* SiI2OC(CH3)(CHC(CH3)(O)) adsorbed on Ni/Si-terminated NiSi(111): rev-vdW-DF2 (remark: some starts fell apart, so it may be short-lived) intra-adsorbate O–Si bond length 1.64 Å, longest Si–I bond in the adsorbed species 2.50 Å
* SiH2OCH(CH3)2 on a C54 TiSi2(131) surface terminated by both Si and Ti atoms (indexed with a < b < c): rev-vdW-DF2 intra-adsorbate O–Si bond length 1.79 Å, longest Si–H bond in the adsorbed species 1.67 Å
* SiHOCH(CH2N(CH3)2)(CH3) fragment on the NiSi2(111) surface terminated by Si: rev-vdW-DF2 intra-adsorbate O–Si bond length 1.67 Å, intra-adsorbate Si–H bond length 1.49 Å
* SiH2OCH(CH2N(CH3)2)(CH3) on Ni(111): rev-vdW-DF2 intra-adsorbate O–Si bond length 1.65 Å, longest Si–H bond in the adsorbed species 1.74 Å
* SiH2OC(CH3)(CHC(CH3)(O)) on Co(0001): rev-vdW-DF2 intra-adsorbate O–Si bond length 1.69 Å, longest Si–H bond in the adsorbed species 1.85 Å
* SiH2OC(CH3)(CHC(CH3)(O)) on Mo(111): rev-vdW-DF2 (remark: some starts fell apart, so it may be short-lived) intra-adsorbate O–Si bond length 1.82 Å, intra-adsorbate Si–H bond length 1.64 Å